Simulation summary

formula, system, theory, remark, result
bare Rh(111) surface, "C atom (in C4O4W; bonded to O and W; one of 3 alike) of reacted W(CO)6 (split into C4O4W (on Rh) and 2 × CO (on Rh)), at a coverage of 1.01/nm²", RPBE ΔSCF on r²SCAN+rVV10 geometries, "its lab check passed, but had no case like this; other products may be lower", "C 1s BE (vs. EF, one-point calibration to experiment) 285.22 eV"
"bare CoSi2(111), ending in a Si-Co-Si trilayer", "C atom (bonded to H, 2 C and Zr; one of 5 alike) of intact adsorbed ZrCp(NMe2)3, coverage 0.91 per nm²", r²SCAN on r²SCAN+rVV10 geometries, -, initial-state Bader charge of C (no core hole) -0.14 e; range of initial-state C 1s core-level shifts among like atoms (max − min) 0.07 eV